Simulation summary

Task: estimate the HSE result for ZrNiCuAl in F-43m (remark: doubtful: it includes the strain energy of another functional's geometry).
Answer: formation energy from the elements -0.53 eV atom⁻¹

Task: estimate the GGA-PBEsol result for C1 Hf1 Sn1 Zr1 in P6₃mc, No. 186.
Answer: formation energy from the elements -0.87 eV atom⁻¹

Task: estimate the r2SCAN+rVV10 result for S2 Te4 Zr3 in P3m1, No. 156.
Answer: formation energy from the elements -1.32 eV atom⁻¹

Task: estimate the GGA-PBEsol result for Ca2IrZnC in P4/mmm.
Answer: formation energy from the elements -0.25 eV atom⁻¹

Task: estimate the SevenNet-0 (machine-learned potential) result for Au1 Cd1 Cs1 Se2 in Cmme, No. 67.
Answer: formation energy from the elements -0.72 eV atom⁻¹

Task: estimate the HSE result for Zr2Sn in I4/mmm (remark: doubtful: it includes the strain energy of another functional's geometry).
Answer: formation energy from the elements -0.50 eV atom⁻¹

Q: What does r²SCAN give for Cd4 Ge1 S5 in I4/mmm, No. 139?
A: The formation energy from the elements is -0.63 eV atom⁻¹.

Task: estimate the r²SCAN result for BeMg2O3 in Imm2.
Answer: formation energy from the elements -2.78 eV atom⁻¹